{"compound": "triclinic samarium borate", "method": "HSE06", "remark": "4f levels left out", "calculated lowest direct bandgap [eV]": 7.08}
{"compound": "lanthanum nickel palladium phosphide LaNiPdP₂", "space_group": "I4̄m2", "system": "NSP calculation", "method": "r2SCAN", "D_calc [g/cm³]": 7.35, "cohesion energy [eV/atom]": 4.91, "density of states at the Fermi energy [per eV per atom]": 0.35}
{"compound": "barium cadmium tungsten oxide Ba₂CdWO₆", "space_group": "I4/m", "method": "r2SCAN", "total magnetic moment per atom [μB per atom]": 0.00}
{"compound": "sodium lithium phosphide NaLi₂P", "space_group": "Pmmn", "method": "r2SCAN", "volume [Å³/atom]": 18.0}